DFT results

- Sn₇Ge₆Si₃ (Pm), Sn-site Pb (site 1 of 7), 1 of 14 replaced: r2SCAN ΔE_sub 0.49 eV
- Ta2VRh (P42/mmc), Ti substituting for Ta, 1 in 16: SG4 (remark: doubtful: it includes the strain energy of another functional's geometry) ΔE_sub -0.40 eV
- NbS (P3m1), Cu substituting for Nb, 1 in 18: HSE06 ΔE_sub 1.19 eV
- Ba₃RhC₃N₃ (P6₃/m), C-site B, 1 of 12 replaced: PET-OMat-S (machine-learned potential) ΔE_sub -0.40 eV
- SiGe (P4̄m2), Ge-site Sb (next to 4 Si), 1 of 32 replaced: HSE06 (remark: doubtful: it includes the strain energy of another functional's geometry) ΔE_sub 1.06 eV
- TaNi₉Sb₂ (P4/mmm), Ta-site W, 1 of 4 replaced: LDA (remark: doubtful: it includes the strain energy of another functional's geometry) ΔE_sub 1.38 eV
- La₈Ge₃AsTe₄ (R3̄m), Te-site Se (site 2 of 2), 1 of 8 replaced: r2SCAN ΔE_sub -0.58 eV
- Ag₂Ga₂SeTe₃ (C2), Te-site Sb (site 2 of 2), 1 of 12 replaced: LDA (remark: doubtful: it includes the strain energy of another functional's geometry) ΔE_sub 1.02 eV
- YSi₃ (I4/mmm), Y-site In (17-fold site), 1 of 8 replaced: HSE06 (remark: doubtful) ΔE_sub 3.29 eV
- titanite-type CaGe2O5 (C2/c), As substituting for Ge (6-fold site), 1 in 8: HSE06 (remark: doubtful: it includes the strain energy of another functional's geometry) ΔE_sub 3.41 eV
- Cs₂NbClI₅ (I4mm), Cl-site Te, 1 of 4 replaced: SCAN+rVV10 (remark: doubtful: it includes the strain energy of another functional's geometry) ΔE_sub 1.75 eV
- MnFe2Al (I4/mmm), Ga substituting for Al, 1 in 8: optPBE-vdW (remark: doubtful: it includes the strain energy of another functional's geometry) ΔE_sub 0.56 eV
- Sc₄AsSbBi₂ (P2/m), Bi-site P (site 1 of 2), 1 of 8 replaced: r²SCAN+D3(BJ)-ATM (remark: doubtful: it includes the strain energy of another functional's geometry) ΔE_sub -0.93 eV
- NaRhSe2 (R-3m), Ni substituting for Rh, 1 in 7: HSE06 (remark: doubtful: it includes the strain energy of another functional's geometry) ΔE_sub 0.93 eV
- Ag4Mn3Te8 (R-3m), Cr substituting for Mn, 1 in 6: r2SCAN ΔE_sub -0.06 eV
- CdHg₃Te₄ (P4̄m2), Hg-site Zn (site 2 of 2), 1 of 12 replaced: PET-OMAD-S+D3(BJ) (machine-learned potential) ΔE_sub -0.49 eV
- CoTe (P4/nmm), Co-site Ga, 1 of 16 replaced: PET-OMat-S (machine-learned potential) (remark: doubtful: it includes the strain energy of another functional's geometry) ΔE_sub 0.56 eV
- ScBiRu₂O₆ (R3), Sc-site Al, 1 of 4 replaced: r2SCAN ΔE_sub 2.25 eV
- scheelite-type KRuO₄, K-site Sr, 1 of 4 replaced: HSE06 (remark: doubtful: it includes the strain energy of another functional's geometry) ΔE_sub -2.83 eV
- AgAlTe₂ (I4̄2d), Ag-site Bi, 1 of 8 replaced: HSE06 ΔE_sub 2.14 eV
- Ca₃Pd₂Au₇ (C2/m), Ca-site Na (20-fold site), 1 of 9 replaced: vdW-DF-C09 (remark: doubtful: it includes the strain energy of another functional's geometry) ΔE_sub 1.88 eV
- ScHfPd6 (P63/mmc), La substituting for Sc, 1 in 4: PBEsol ΔE_sub 0.71 eV
- InGa7Te4S4 (P3m1), I substituting for Te (site 2 of 4), 1 in 12: r²SCAN+D3(BJ) ΔE_sub 0.78 eV
- 2H-BaNiO3 (P63/mmc), Si substituting for Ni, 1 in 6: HSE06 ΔE_sub -5.93 eV